Calculated properties

Q: What does hybrid DFT (HSE06) give for Cl on C's site in 4H-SiC (P63mc) (4H polytype, hexagonal (h) C site, neutral, 1 unpaired electron) (remark: from a small supercell, whose images affect the defect strongly)?
A: The Cl-Si bond length (2 nearest Si atoms) is 2.19 Å, the harmonic chlorine–silicon stretch constant for the 2 closest silicon atoms is 4.7 eV/Å², the d(Cl–Si) for the 3rd nearest Si atom is 2.50 Å, the k_stretch(Cl–Si) for the 3rd nearest Si is 1.2 eV/Å², the Cl–Si distance (4th nearest Si atom) is 2.57 Å and the Cl–Si stretching force constant for the 4th nearest Si atom is 1.3 eV/Å².